Computed values

Formula	Symmetry	Method	Remark	ΔE<sub>f</sub> [eV atom⁻¹]
TiCd	P4/nmm	rMS-RPBEl	doubtful: it includes the strain energy of another functional's geometry	-0.08